Computed values

With r2SCAN+rVV10 shifted to the HSE06 gap, we obtain for HoIBr2 [#12] (remark: 4f levels left out) an onset of direct absorption at 1 per μm of 4.57 eV, a calculated onset above band gap of 0.37 eV, an onset of direct absorption at 10 per μm of 4.71 eV, a direct absorption at 589 nm of 0.00 per μm and an efficiency of an ideal solar cell 0.5 μm thick by direct absorption of 0.0 %. With r2SCAN shifted to the HSE06 gap, we obtain for Ba2CdTeO6 [#148] an onset of direct absorption at 1 per μm of 3.57 eV, a calculated onset above band gap of 0.65 eV, an onset of direct absorption at 10 per μm of 5.00 eV, a direct absorption at 589 nm of 0.00 per μm and an efficiency of an ideal solar cell 0.5 μm thick by direct absorption of 1.4 %.